Simulation summary

amorphous In-Ga oxide (In:Ga = 2:1), O atom (neighbours Ga at 1.86 Å (which has 4 O), Ga at 1.92 Å (4 O), Ga at 1.95 Å (5 O)), defect-free, quenched sample 1, 1 eV broadening, energy scale calibrated to ZnO's measured peak by LAK with a full core hole on r²SCAN geometries (remark: not checked against measurements; a learned potential made the glass) → O K-edge peak absorption cross section (single peak) 1.62 Mb
amorphous In-Ga oxide (In:Ga = 1:5), O atom (neighbours Ga at 1.85 Å (which has 4 O), Ga at 1.92 Å (5 O), Ga at 1.94 Å (4 O)), defect-free, quenched sample 2, 1 eV broadening, energy scale calibrated to ZnO's measured peak by r²SCAN with a full core hole (remark: not checked against measurements; a learned potential made the glass) → maximum cross-section σ_max of the 1st of 3 O K-edge absorption peaks 1.58 Mb, O K-edge absorption cross section at the 2nd of 3 peaks 0.53 Mb, σ_peak (O K-edge XAS, peak 3 of 3) 0.53 Mb
amorphous In-Ga-Zn oxide (In:Ga:Zn = 3:1:2), O atom (neighbours Zn at 1.95 Å (which has 4 O), In at 2.05 Å (5 O), In at 2.06 Å (6 O)), defect-free, quenched sample 7, 1 eV broadening, energy scale calibrated to ZnO's measured peak by LAK with a full core hole on r²SCAN geometries (remark: not checked against measurements; a learned potential made the glass) → maximum cross-section σ_max of the 1st of 2 O K-edge absorption peaks 0.90 Mb, O K-edge absorption cross section at the 2nd of 2 peaks 0.88 Mb
amorphous Ga-Zn oxide (Ga:Zn = 2:1), O atom (neighbours Ga at 1.90 Å (which has 5 O), Zn at 1.90 Å (4 O), Zn at 1.95 Å (4 O)), defect-free, quenched sample 2, 1 eV broadening, energy scale calibrated to ZnO's measured peak by LAK with a full core hole on r²SCAN geometries (remark: not checked against measurements; a learned potential made the glass) → maximum cross-section σ_max of the 1st of 3 O K-edge absorption peaks 1.04 Mb, O K-edge absorption cross section at the 2nd of 3 peaks 0.78 Mb, σ_peak (O K-edge XAS, peak 3 of 3) 0.37 Mb
gallium zinc oxide (amorphous, 1 Ga per 1 Zn), O atom (neighbours Ga at 1.86 Å (which has 4 O), Ga at 1.90 Å (4 O), Ga at 1.90 Å (4 O)), defect-free, melt-quenched sample 3, broadened by 1 eV, energy scale aligned to the experimental peak of ZnO by r²SCAN with a full core hole (remark: not checked against measurements; a learned potential made the glass) → maximum cross-section σ_max of the 1st of 2 O K-edge absorption peaks 1.19 Mb, O K-edge absorption cross section at the 2nd of 2 peaks 1.28 Mb
amorphous mixed oxide of indium, gallium and zinc in the atomic proportions 1:4:1, O atom (neighbours Ga at 1.84 Å (which has 4 O), Ga at 1.86 Å (4 O), Zn at 2.01 Å (4 O); 2.18 Å from the defect) at an O vacancy (charge +2; the missing O was bonded to 2 Ga and 1 Zn; nearest metals Ga at 2.0 Å, Ga at 2.3 Å, Ga at 2.6 Å, Zn at 2.7 Å and In at 3.4 Å), 1 eV broadening, energies calibrated against the measured ZnO peak by r²SCAN with half a core hole (remark: not checked against measurements; a learned potential made the glass; includes a lasting rearrangement of the glass) → maximum cross-section σ_max of the 1st of 2 O K-edge absorption peaks 1.21 Mb, O K-edge absorption cross section at the 2nd of 2 peaks 1.13 Mb
amorphous mixed oxide of indium, gallium and zinc in the atomic proportions 4:1:1, O atom (neighbours In at 2.13 Å (which has 6 O), In at 2.27 Å (6 O), In at 2.28 Å (6 O), In at 2.35 Å (6 O)), defect-free, melt-quenched sample 5, broadened by 1 eV, energy scale aligned to the experimental peak of ZnO by r²SCAN with half a core hole (remark: not checked against measurements; a learned potential made the glass) → maximum cross-section σ_max of the 1st of 2 O K-edge absorption peaks 1.34 Mb, O K-edge absorption cross section at the 2nd of 2 peaks 0.85 Mb
amorphous InGaZnO₄ quenched at 3 K/ps, O atom (neighbours Zn at 1.88 Å (which has 4 O), Zn at 1.93 Å (4 O), Zn at 2.11 Å (4 O), In at 2.13 Å (3 O); 2.5 Å from the defect) at an O vacancy (charge 0; the missing O was bonded to 2 In and 2 Zn; nearest metals In at 1.9 Å, In at 1.9 Å, Zn at 2.2 Å, Zn at 2.3 Å and Ga at 3.4 Å), 1 eV broadening, energies calibrated against the measured ZnO peak by LAK with a full core hole on r²SCAN geometries (remark: not checked against measurements; a learned potential made the glass) → maximum cross-section σ_max of the 1st of 4 O K-edge absorption peaks 1.02 Mb, O K-edge absorption cross section at the 2nd of 4 peaks 0.81 Mb, σ_peak (O K-edge XAS, peak 3 of 4) 0.74 Mb, oxygen K-edge X-ray absorption cross section at peak 4 of 4 0.49 Mb